Computed values

hexagonal tungsten monocarbide (P-6m2), WC-type structure, in tension along [10-11], other stresses relaxed
functional: DFT (r2SCAN)
strain energy (at 13.8% tensile strain): 285.2 meV/atom
strain energy (at 15% tensile strain): 320.9 meV/atom

tetragonal magnesium difluoride (P4_2/mnm), rutile-type structure, in tension along [110], other stresses relaxed
functional: DFT (r2SCAN)
strain energy (at 1% tensile strain): 0.7 meV/atom
strain energy (at 2.5% tensile strain): 4.1 meV/atom
strain energy (at 5% tensile strain): 15.3 meV/atom
strain energy (at 7.5% tensile strain): 32.2 meV/atom

indium monophosphide (F-43m), ordered alloy formed by replacing 1 out of every 8 P atoms with As, neutral In8P7As cell of symmetry F-43m, in shear on (111) along [11-2], other stresses relaxed
functional: DFT (r2SCAN)
strain energy (at 21% shear strain): 74.6 meV/atom
strain energy (at 24.5% shear strain): 97.2 meV/atom
strain energy (at 28% shear strain): 121.5 meV/atom
strain energy (at 31.5% shear strain): 147.3 meV/atom
strain energy (at 35% shear strain): 173.8 meV/atom
strain energy (at 38.5% shear strain): 200.7 meV/atom

tetragonal ruthenia (P4_2/mnm), rutile-type structure, in tension along [110], other stresses relaxed
functional: DFT (r2SCAN)
remark: run without spin, though a magnetic state lies lower at the highest stress; past the peak, where the crystal may have given way; past the first instability in r2SCAN
strain energy (at 9.7% tensile strain): 106.0 meV/atom